{"compound": "HfC", "space_group": "Fm-3m", "system": "dissolved Sn, rich limits set by the pure elements or spontaneous vacancies, ignoring other compounds", "method": "r2SCAN", "remark": "this method missed its lab check; this route is in doubt", "Hf-rich equilibrium activation enthalpy of diffusion via V_Hf, with its most stable site as the zero of energy [eV]": 12.48, "equilibrium activation energy Q for diffusion via Hf vacancies in the C-rich limit, measured from its lowest-energy site [eV]": 11.03}
{"compound": "HfN", "space_group": "Fm-3m", "system": "dissolved Zr, rich limits set by the pure elements or spontaneous vacancies, ignoring other compounds", "method": "PBEsol on r2SCAN geometries", "remark": "the same calculation in r2SCAN missed its lab check", "Hf-rich equilibrium activation enthalpy of diffusion via V_Hf, with its most stable site as the zero of energy [eV]": 6.80, "equilibrium activation energy Q for diffusion via Hf vacancies in the N-rich limit, measured from its lowest-energy site [eV]": 4.90}